DFT results

Formula, Space group, System, Method, Result
hexagonal Ca2Pd intermetallic, "P-62m, No. 189", "wavelength: 633, thickness: 10", DFT (PBEsol), smallest eigenvalue of the plasma frequency tensor 2.55 eV; reflectance R at λ = 633 nm 65 %; −ε′/ε″ (633 nm) 0.77; CIELAB lightness 80; a* (redness/greenness) 1; b* value 14
trigonal barium magnesium rhodium hydride BaMg2RhH8, "P-3m1, No. 164", -, r²SCAN+rVV10, "smallest eigenvalue of the plasma frequency tensor 2.98 eV; integrated solar absorptance A_sol of an optically flat surface 63 %; −ε′/ε″ (633 nm) 0.00; reflectance R at λ = 633 nm 7 %; T_vis (daylight, 10 nm thick film) 93 %; polarization contrast in reflectance at 633 nm 14 points"
tetragonal Br2Cu2O4Sr3, "I4/mmm, No. 139", -, DFT (r2SCAN), smallest eigenvalue of the plasma frequency tensor 0.05 eV; integrated solar absorptance A_sol of an optically flat surface 71 %; −ε′/ε″ (633 nm) 0.00; reflectance R at λ = 633 nm 11 %; polarization contrast in reflectance at 633 nm 1 points
hexagonal lutetium nitride LuN6, "P63/m, No. 176", -, DFT (r2SCAN), "smallest eigenvalue of the plasma frequency tensor 0.99 eV; integrated solar absorptance A_sol of an optically flat surface 51 %; −ε′/ε″ (800 nm) 2.03; reflectance R at λ = 800 nm 70 %; T_vis (daylight, 10 nm thick film) 53 %; polarization contrast in reflectance at 800 nm 13 points"
trigonal ScZrPt2 intermetallic, "P-3m1, No. 164", "wavelength: 633, thickness: 10", DFT (PBEsol), "smallest eigenvalue of the plasma frequency tensor 3.09 eV; ωp,mid/ωp,max (principal values) 0.97; reflectance R at λ = 633 nm 61 %; −ε′/ε″ (633 nm) 0.64; CIELAB lightness 78; a* (redness/greenness) -1"
hexagonal scandium magnesium aluminum boride ScMg6AlB4, "P-6m2, No. 187", "wavelength: 532, thickness: 10", DFT (PBEsol), smallest eigenvalue of the plasma frequency tensor 3.33 eV; reflectance R at λ = 532 nm 80 %; −ε′/ε″ (532 nm) 1.85; CIELAB lightness 92; a* (redness/greenness) -1; b* value 4
orthorhombic yttrium scandium phosphide YScP, "Pnma, No. 62", "wavelength: 633, thickness: 10", DFT (PBEsol), "smallest eigenvalue of the plasma frequency tensor 2.00 eV; ωp,mid/ωp,max (principal values) 0.87; reflectance R at λ = 633 nm 36 %; −ε′/ε″ (633 nm) 0.00; CIELAB lightness 68; a* (redness/greenness) 0.00"
orthorhombic Cu4LaOP, "Cmcm, No. 63", "wavelength: 633, thickness: 10", r²SCAN+rVV10, "smallest eigenvalue of the plasma frequency tensor 0.29 eV; ωp,mid/ωp,max (principal values) 0.90; reflectance R at λ = 633 nm 47 %; −ε′/ε″ (633 nm) 0.00; CIELAB lightness 74; a* (redness/greenness) 0.00"
rhombohedral cesium rubidium chloride Cs2RbCl2, "R-3m, No. 166", -, DFT (r2SCAN), "smallest eigenvalue of the plasma frequency tensor 0.04 eV; integrated solar absorptance A_sol of an optically flat surface 79 %; −ε′/ε″ (633 nm) 0.00; reflectance R at λ = 633 nm 1 %; polarization contrast in reflectance at 633 nm 0 points; ωp,mid/ωp,max (principal values) 1"
orthorhombic ClFMoO, "Immm, No. 71", -, r²SCAN+rVV10, smallest eigenvalue of the plasma frequency tensor 0.22 eV; integrated solar absorptance A_sol of an optically flat surface 60 %; −ε′/ε″ (633 nm) 0.17; reflectance R at λ = 633 nm 43 %
tetragonal thorium cobalt boride ThCo2B2, "I4/mmm, No. 139", "wavelength: 633, thickness: 10", DFT (r2SCAN), "smallest eigenvalue of the plasma frequency tensor 3.32 eV; ωp,mid/ωp,max (principal values) 0.57; reflectance R at λ = 633 nm 53 %; −ε′/ε″ (633 nm) 0.00; CIELAB lightness 76; a* (redness/greenness) 1"
tetragonal calcium yttrium carbide CaY2C6, "I4/mmm, No. 139", "wavelength: 532, thickness: 10", DFT (PBEsol), smallest eigenvalue of the plasma frequency tensor 4.17 eV; optical transmission window width above the lowest-energy plasmon 0.81 eV; reflectance R at λ = 532 nm 49 %; −ε′/ε″ (532 nm) 1.32; CIELAB lightness 81; a* (redness/greenness) 9